Computed values

Within r2SCAN+rVV10, the reaction N-H* + Mn(EtCp)2 → N-Mn(EtCp)* + EtCpH (first ligand exchange) on β-Si3N4(0001) substrate with reactive-site densities of 6.0 NH2/nm² and 6.0 NH/nm² (1.50 nm² supercell) is found to have a length of the new Mn-N bond in the product of 1.89 Å.